Simulation summary

At the HSE06@PBE level, monoclinic Mg3Zn5O8 (Pm, monoclinic) (+2% strain along the [001] axis, no transverse cell relaxation) shows a calculated band gap of 3.31 eV.
According to LDA, hexagonal diamond Si (P63/mmc) (+3.6% biaxial strain in the (0001) plane, other dimensions held) has an energy relative to the unstrained cell of 36.24 meV/atom and a mean in-plane stress, positive in tension of 7.586 GPa.
At the PET-OMat-S (machine-learned potential) level, monoclinic Ga2In3BN6 (Cm, monoclinic) shows a volume of 12.7 Å³/atom.
According to BLYP, PdNiGe (P3m1) (remark: doubtful: it includes the strain energy of another functional's geometry) has a formation energy of -0.11 eV/atom.
According to PBE+U, zincite (ZnO) (uniaxial strain ε = -1% along [1-100]) has a calculated band gap of 1.51 eV. In the lab, unstrained ZnO (P63mc) shows a band gap of 3.2 eV (300 K).
According to GGA-PBE, TaCo12Ga3 (P4/mmm) has a magnetic moment of 0.85 μB/atom.
According to r2SCAN+D3(BJ), monoclinic GaTaS2Se2 (Pm, monoclinic) has an electron effective mass of 0.29 m_e.
According to HSE06@PBE, rhombohedral InAlO3 (R3c, rhombohedral) (uniaxial strain ε = +1.5% along [1-100]) has a calculated smallest direct gap of 3.965 eV.
At the GGA-PBEsol level, a sheet of MoTe4Br (+2% uniaxial strain in its plane, at right angles to a shortest lattice vector) shows a lattice constant a of 6.766 Å, a lattice constant b of 16.02 Å, a mean distance to the nearest neighbour of 2.748 Å, a height between the outermost atoms of 4.488 Å, a shortest distance from Te to its first shell of neighbours of 2.695 Å and a longest distance from Te to its first shell of neighbours of 2.926 Å.
According to MACE-MPA-0 (machine-learned potential), trigonal PbMg5SeTe5 (P3m1, trigonal) (remark: without LO-TO splitting) has a highest zone-center phonon of 271 cm-1.
According to PBE+U, monoclinic Li5Cu2Ni5O12 (C2, monoclinic) has a magnetic moment of 0.29 μB/atom.
According to GGA-PBE, orthorhombic SnGe (Fmmm, orthorhombic) (biaxial ε_∥ = +3%, (001) plane) has a density of states within about 0.2 eV of the Fermi level of 0.465 states/eV per atom, a mean Fermi velocity of 8.380 10⁵ m/s, an energy relative to the unstrained cell of 13.54 meV/atom and a mean in-plane stress, positive in tension of 2.164 GPa.
At the GGA-PBEsol level, trigonal NiCu7In4 (P-3m1, trigonal) shows a density of states within about 0.4 eV of the Fermi level of 0.264 states/eV per atom.
At the r²SCAN level, monoclinic La2YLuO6 (Pm, monoclinic) (remark: doubtful: it includes the strain energy of another functional's geometry) shows a formation energy of -3.82 eV/atom.
According to r²SCAN, monoclinic CaBAs (C2/m, monoclinic) has a density of states within about 0.2 eV of the Fermi level of 0.706 states/eV per atom.
According to B3LYP, tetragonal NaZn2Ta3O10 (P4/mmm, tetragonal) has a calculated band gap of 1.81 eV.